Calculated properties

formula & symmetry & case & functional & remark & surface energy γ [J/m2] \\
\hline
Ba1 Rh2 Sb2 & I4/mmm & (001) face, another cut & r²SCAN+rVV10 & - & 0.79 \\
Ba3 O9 Y4 & R3 & (10$\bar{1}$7) face & r²SCAN & - & 1.07 \\
Sr2O(O2) & P4/mmm & (110) surface & r²SCAN+rVV10 & perhaps lowered by a distortion & 0.77 \\
Ge2 In1 La2 & P4/mbm & (210) face & PBE & - & 0.79 \\
N2 Sr1 Ta1 & R$\bar{3}$m & (10$\bar{1}$1) face & PBE & - & 0.77 \\
Ce2N2Te & P-3m1 & (01-12) surface & r²SCAN+rVV10 & - & 0.97 \\
Pb3 Y1 & Pm$\bar{3}$m & (221) face & PBE & - & 0.43 \\
Mo1 N1 Ta1 & P4/nmm & (001) face & PBE & - & 1.22 \\
cubic ZnIn2S4 & Fd-3m & (111) surface & r²SCAN+rVV10 & - & 0.68 \\
Pd2 Sb1 Sc1 & Fm$\bar{3}$m & (110) face & r²SCAN & - & 0.99 \\
Sr2IrB & P-3m1 & (11-20) surface & r²SCAN & - & 0.85 \\
half-Heusler HfPdSn & - & (111) face & r²SCAN+rVV10 & - & 2.00 \\